We ran RPBE//rev-vdW-DF2 on SiH3SiH2 adsorbed on Si-terminated TaSi2(10-12) precovered with 6.5 I per nm² (1.53 nm² cell) (remark: the same calculation in rev-vdW-DF2 missed its lab check on clean surfaces; the surface itself rearranges; an adsorbed state may be short-lived; the search may have missed a lower arrangement of the layer; the clean surface was searched harder than the layer) and found that its coverage-induced change in adsorption energy from the clean surface (positive if weaker) is 2.34 eV.
When MoH2(EtCp)2 adsorbed on Mo(110) precovered with 9.1 H per nm² (1.75 nm² cell) is calculated with r²SCAN+rVV10//rev-vdW-DF2 (remark: the same calculation in rev-vdW-DF2 missed its lab check on clean surfaces; an adsorbate's ring lies on the surface, and has nearly left its metal; it may split as it lands), the coverage-induced change in adsorption energy from the clean surface (positive if weaker) is 0.36 eV.
When N₂H₄ on the COD-covered Ru(0001) surface (1.3 COD nm⁻²) (1.59 nm² cell, cod: 1,5-cyclooctadiene) is calculated with RPBE//rev-vdW-DF2 (remark: the same calculation in rev-vdW-DF2 missed its lab check on clean surfaces; the clean surface's cell may differ in width), the coverage-induced change in adsorption energy from the clean surface (positive if weaker) is 0.38 eV.
When HI on (111)-oriented iridium with a preadsorbed MeCp density of 1.9 × 10¹⁴ cm⁻² (1.61 nm² cell) is calculated with r²SCAN+rVV10//rev-vdW-DF2 (remark: the same calculation in rev-vdW-DF2 missed its lab check on clean surfaces; an adsorbed state may be short-lived; the clean surface was searched harder than the layer; the clean surface's cell may differ in width), the coverage-induced change in adsorption energy from the clean surface (positive if weaker) is 0.24 eV.
We ran r²SCAN+rVV10//rev-vdW-DF2 on atomic H adsorbed on Co/Si-terminated CoSi(100) precovered with 0.6 iPr-dad per nm² (1.56 nm² cell, iPr-dad: 1,4-diisopropyl-1,4-diazabutadiene) (remark: the same calculation in rev-vdW-DF2 missed its lab check on clean surfaces; the slab's lower magnetic state isn't used; the clean surface's cell may differ in width) and found that its coverage-induced change in adsorption energy from the clean surface (positive if weaker) is -0.17 eV.
We ran r²SCAN+rVV10//rev-vdW-DF2 on SiH₃SiHSiH₃ adsorbed on the Ni/Si-terminated (111) surface of NiSi precovered with 1.3 iPr-amd per nm² (1.54 nm² cell, iPr-amd: N,N'-diisopropylacetamidinate) (remark: the same calculation in rev-vdW-DF2 missed its lab check on clean surfaces; an adsorbed state may be short-lived; the clean surface's cell may differ in width) and found that its coverage-induced change in adsorption energy from the clean surface (positive if weaker) is 0.15 eV.
When the MoBr₄ adsorbate on the silicon-terminated (110) face of Mo₃Si already covered by 8.9 additional silicon atoms per square nanometer (1.35 nm² cell) is calculated with r²SCAN+rVV10//rev-vdW-DF2 (remark: the same calculation in rev-vdW-DF2 missed its lab check on clean surfaces; an adsorbed state may be short-lived; it may split as it lands), the coverage-induced change in adsorption energy from the clean surface (positive if weaker) is 0.72 eV.
We ran optB88-vdW//rev-vdW-DF2 on HI adsorbed on the (111) face of rhodium already covered with 1.9 cyclopentadienyl ligands per square nanometer (1.57 nm² cell) (remark: the same calculation in rev-vdW-DF2 missed its lab check on clean surfaces; an adsorbed state may be short-lived; the clean surface was searched harder than the layer; the clean surface's cell may differ in width) and found that its coverage-induced change in adsorption energy from the clean surface (positive if weaker) is 0.12 eV.
We ran r²SCAN+rVV10//rev-vdW-DF2 on HI on Al-terminated θ-CuAl₂(001) with 6.8 preadsorbed I atoms per nm² (1.46 nm² cell) (remark: the same calculation in rev-vdW-DF2 missed its lab check on clean surfaces; an adsorbed state may be short-lived) and found that its coverage-induced change in adsorption energy from the clean surface (positive if weaker) is 0.03 eV.
We ran r²SCAN+rVV10//rev-vdW-DF2 on SiH3SiHSiH3 adsorbed on Si-terminated NbSi2(10-12) precovered with 16.3 F per nm² (1.53 nm² cell) (remark: the same calculation in rev-vdW-DF2 missed its lab check on clean surfaces; the surface itself rearranges; the layer rearranges into a lower form than its reference; an adsorbed state may be short-lived; the layer has a lower arrangement that the search missed; may include a further rebuilding of the surface) and found that its coverage-induced change in adsorption energy from the clean surface (positive if weaker) is 1.46 eV.